Calculated properties

Compound & Space group & System & Theory & Remark & Result \\
\hline
gaseous Sc(NCO)3 & - & name: tris(isocyanato)scandium & PBE0-D3(BJ)//ωB97X-D3(BJ) & not checked against measurements & vertical IP 10.25 eV; adiabatic ionization energy (AIE) 10.16 eV; vertical electron affinity 1.60 eV; adiabatic electron affinity E_ea 1.89 eV; vertical detachment energy (VDE) of the anion 2.36 eV \\
CoSi2 & Fm-3m, No. 225 & freestanding (111) thin film (t = 3.07 nm), 30 atomic layers, both faces Si-terminated and cut 0.77 Å above the next Co layer, with 8.2 H atoms/nm² adsorbed in an ordered layer on the top face, 300 K, current along [10-1] & RPBE on rescaled r²SCAN geometries & not checked against measurements & ballistic conductance per width G/W at -0.2 eV relative to the Fermi level 29.7 G₀/nm; ballistic conductance per width G/W at -0.1 eV relative to the Fermi level 28.3 G₀/nm; ballistic conductance per width G/W at +0.1 eV relative to the Fermi level 26.6 G₀/nm; ballistic conductance per width G/W at +0.2 eV relative to the Fermi level 24.8 G₀/nm \\
low-density amorphous structure of InGaZnO4 at 5.24 grams per cubic centimetre & - & O atom (bonded to 1 In, 1 Ga and 1 Zn; 2.11 Å from the defect) at an O vacancy (charge +2; the missing O was bonded to 2 In, 1 Ga and 1 Zn; nearest metals Zn at 1.9 Å, Ga at 2.0 Å, In at 2.3 Å, In at 3.1 Å and In at 3.6 Å) & r²SCAN & not checked against measurements; a learned potential made the glass; includes a lasting rearrangement of the glass; without the cell's charged background, about 0.2 eV higher per unit of positive charge; with the core hole its sign may differ & initial-state O 1s core-level binding energy shift relative to the O average in the defect-free film -0.15 eV; defect-induced initial-state shift in the O 1s binding energy of the same atom 0.02 eV \\
Cu at the Σ5 (310)/[001] symmetric tilt GB in body-centred cubic Mo & - & one solute atom per 0.78 nm² & RPBE & only its sign in r2SCAN was checked against measurements & effect of solute on work of separation, per solute atom, Rice-Wang (positive = cohesion-enhancing, negative = embrittling), ground-state solute site on either fracture surface -1.11 eV \\
amorphous indium-gallium oxide (2:1 In:Ga) & - & O atom (bonded to 2 In and 1 Ga at 1.83 to 2.30 Å), defect-free, quenched sample 1 & LAK on r²SCAN geometries & such values missed their lab check; a learned potential made the glass & ¹⁷O C_Q 4.89 MHz \\
CH3C(C)C(CH2)(CH3)O* → CH3C(C)C(CH)(CH3)O* + H* on Ru(0001) & - & - & harmonic transition-state theory on rev-vdW-DF2 & this method missed its lab check on barriers & 200 °C forward rate constant, log10(k/s⁻¹) 8.1; 300 °C forward rate constant, log10(k/s⁻¹) 9.0; 400 °C forward rate constant, log10(k/s⁻¹) 9.6; log10 of the backward rate constant in site⁻¹ s⁻¹ at 300 °C and unit coverages 6.9 \\
amorphous Si3N4 with 4.3 NH2 and 4.3 NH per nm², carrying the product of Mo(PhEt)2 → Mo(PhEt)* + PhEt & - & reaction Mo(PhEt)* + H2 → MoH(PhEt·H)*, 1.16 nm² cell & rev-vdW-DF2//r²SCAN+rVV10 & not checked against measurements; a higher saddle may lie on the way; a lower path may exist; its edge-sharing tetrahedra may be unusually reactive; one patch of a glass that a learned potential made; other bonds change too; the precursor's own reaction is doubtful; the reference surface relaxed to a lower form; the slab has a lower form & apparent barrier (transition state vs. separated reactants) 1.70 eV; largest on-path barrier, referenced to a local minimum along the path 2.06 eV \\
amorphous HfO2 surface with an OH density of 6.7 nm⁻² & - & HfCl4 adsorbed on a full inhibitor layer of (dimethylamino)trimethylsilane (bound by SiMe3(NMe2) + H* → SiC3H9* + C2H7N; 2.5 per nm²), 1.19 nm² cell & optB88-vdW//r²SCAN+rVV10 & not checked against measurements; one patch of a glass that a learned potential made & molecular ΔE_ads (negative for binding) -1.13 eV \\
second TS along the Si-N cleavage path for the reaction of NH3 with the silicon nitride model cluster Si(NH2)2(OH)-NHSiH3 (solvent: water) & - & 3 further explicit waters, etchant at 1 mol/L, associative path; at this point: H transfer & ωB97M-V/SMD//B3LYP-D4 & - & Wiberg bond index of the Si–N bond to the leaving group 0.50; charge of the central Si in Knizia's intrinsic atomic orbital scheme 1.72 e; partial charge on the leaving nitrogen from intrinsic atomic orbital analysis -1.02 e \\
monoclinic ZrO2 & P21/c, No. 14 & Ru dopant on a Zr site (RuZr), net spin 0 μB at charge -2 and 1 μB at charge -3 & HISS & a lower electronic state was found; one charge is never the lowest (negative U); one vibration describes it poorly; such values missed their lab check & Huang–Rhys factor in charge state -2, starting from the geometry of charge state -3 89; accepting-mode phonon energy ħΩ for charge state -2, along the -2/-3 configuration coordinate 27 meV; accepting-mode phonon energy ħΩ for charge state -3, along the -2/-3 configuration coordinate 24 meV \\
the gas-phase oxidative addition RhCp(CO) + SiH2Cl2 → RhH(SiHCl2)Cp(CO) & - & - & ωB97M-V//ωB97X-D3(BJ) & this method missed its lab check on transition metals' reaction enthalpies & enthalpy change of the reaction at 298 K -228.1 kJ mol⁻¹; ΔG_r at 1 bar and 100 °C -159.1 kJ mol⁻¹; ΔG_r at 1 bar and 200 °C -139.7 kJ mol⁻¹; ΔG_r at 1 bar and 300 °C -120.5 kJ mol⁻¹; ΔG_r at 1 bar and 400 °C -101.3 kJ mol⁻¹ \\
β-Ga2O3 & C2/m, No. 12 & oxygen divacancy (VO–VO), on the O site with 3 Ga neighbours at a mean 1.91 Å and the O site with 4 Ga neighbours at a mean 2.01 Å, net spin 1 μB at charge +3 and 0 μB at charge +2, in a metastable form at charge +2 & DD-r²SCAN & one charge is never the lowest (negative U); the pair isn't bound at some charges & ε(3+/2+) − E_v 2.53 eV; E_c − ε(3+/2+) 3.01 eV \\
a-SiO2 with a surface Si-CH3 concentration of 4.1 × 10¹⁴ cm⁻² & - & etch step (*O)3Si(CH3) + HF(g) → (*O)3SiF + CH4(g) (HF replacing CH3), at the Si that starts bonded to O at 1.61, O at 1.64, O at 1.66 and C at 1.84 Å, whose 1.84 Å bond breaks, 1.45 nm² cell & rev-vdW-DF2//r²SCAN+rVV10 & r2SCAN+rVV10 missed its lab check on barriers; may include the release of crowding strain; one patch of a glass that a learned potential made; one site of one small amorphous model & E(TS) − E(adsorbed reactants) 1.96 eV; E(TS) − E(separated reactants) 1.54 eV; transition-state energy relative to the adsorbed products 3.20 eV \\
H-terminated Si(100)-(2×1), one H per surface dimer atom & - & reaction Si-H* + HfI4 → Si-HfI3* + HI, 1.18 nm² cell, gas at 10 Pa & transition-state theory on rev-vdW-DF2//r²SCAN+rVV10 & this method missed its lab check on sticking probabilities; with estimated vibrations & log10 of the rate constant from the adsorbed state in s⁻¹ at 250 °C -3.4 \\
amorphous multicomponent oxide with In, Ga and Zn cations in a mole ratio of 4:1:1 & - & Zn atom (bonded to 5 O; to 6 O without the defect; 2.43 Å from the defect) at an O vacancy (charge +2; the missing O was bonded to 2 In and 2 Zn; nearest metals In at 2.0 Å, Zn at 2.4 Å, In at 2.7 Å, Zn at 2.8 Å and In at 3.4 Å) & r²SCAN & such values missed their lab check; a learned potential made the glass; includes a lasting rearrangement of the glass & ⁶⁷Zn quadrupole coupling constant (C_Q) 20.6 MHz; quadrupole asymmetry parameter η 0.66 \\
amorphous TiO2 surface with an OH density of 4.1 nm⁻² & - & reaction Ru(C6H6)(chd) → Ru(C6H6)* + chd (Ru(C6H6)(chd) = (benzene)(1,3-cyclohexadiene)ruthenium), 1.46 nm² cell, gas at 10 Pa & transition-state theory on rev-vdW-DF2//r²SCAN+rVV10 & this method missed its lab check on sticking probabilities; a higher saddle may lie on the way; a lower path may exist; an upper limit; its electronic state is in doubt; one patch of a glass that a learned potential made; with estimated vibrations & log10 of the rate constant from the adsorbed state in s⁻¹ at 250 °C 1.5 \\
CuInP2S6-type monolayer of CuInP2Se6 & - & relaxed from a polar start, dipole pointing up & LDA & not checked against measurements & lattice const. 6.303 Å; thickness d (outermost atomic plane to outermost atomic plane) 3.44 Å; OOP 2D polarization (positive when pointing up) 2.760 pC/m; ΔV (vacuum above minus vacuum below) 0.312 V \\
YCuP2 & P4/nmm, No. 129 & r2SCAN structure & r²SCAN + spin-orbit coupling & - & specific Sharvin conductance, (001) plane 0.0892 ×10¹⁵ S/m²; specific Sharvin conductance, (100) plane 0.521 ×10¹⁵ S/m²; specific Sharvin conductance, (110) plane 0.449 ×10¹⁵ S/m²; specific Sharvin conductance, (101) plane 0.488 ×10¹⁵ S/m²; specific Sharvin conductance, (111) plane 0.435 ×10¹⁵ S/m² \\
SiHN(C(CH3)(NCH3))(CH3) adsorbed on Sc/Si-terminated ScSi(010) (axes c < a < b) & - & - & optB88-vdW//rev-vdW-DF2 & the same calculation in rev-vdW-DF2 missed its lab check; the program warned about an electronic state & formation energy (gas-phase reference states: CH4, NH3, SiH4, H2) 2.11 eV \\
gas-phase reaction BMe(NMe2)2 → B(NMe2)2 + Me & - & - & PBE0-D3(BJ) & not checked against measurements & bond-breaking enthalpy at 298 K 406.0 kJ mol⁻¹; ΔS of reaction at T = 298 K and p = 1 bar 165 J/(mol K) \\
bare tungsten(110) & - & reaction HfCp2Me2 → Hf(C5H5)2Me* + Me* (HfCp2Me2 = bis(cyclopentadienyl)dimethylhafnium) at a full inhibitor layer of trimethoxy(propyl)silane (bound by Si(nPr)(OMe)3 → SiC5H13O2* + CH2O* + ½ H2; 2.0 per nm²), 1.48 nm² cell, gas at 10 Pa & transition-state theory on r²SCAN+rVV10 & not checked against measurements; a product has no bond to the surface, and might desorb; an unconfirmed saddle; the inhibitors move aside, over an unknown barrier; with estimated vibrations & log k_b (base 10, backward reaction, s⁻¹) at 250 °C 0.5 \\
the reaction NiHCl* → NiCl* + H* on Al/Ni-terminated NiAl(110) & - & - & rev-vdW-DF2 & this method puts whole depositions too far uphill & reaction energy E_rxn, non-interacting separate adsorbates 0.12 eV \\
HCOO on Cl-precovered Rh(111) (6.0 Cl/nm²) & - & 1.01 nm² cell & RPBE//rev-vdW-DF2 & the same calculation in rev-vdW-DF2 missed its lab check on clean surfaces & E_f [H2O(g)/CH4(g)/H2(g) reference] 2.48 eV; E_ads − E_ads(clean surface), positive if weaker 0.47 eV \\
O vacancy plus 2 H near the a-SiO2/a-InGaZnO4 heterointerface, model 2 & - & 1.3 Å into the amorphous InGaZnO4 from interface 2 & HISS & one site in one model; not checked against measurements & E_bind(2 H) referenced to free atoms, positive for binding, q = 0 for both initial and final states 4.28 eV; E_bind(2 H) referenced to free atoms, positive for binding, at E_F = E_C of a-InGaZnO4 5.27 eV \\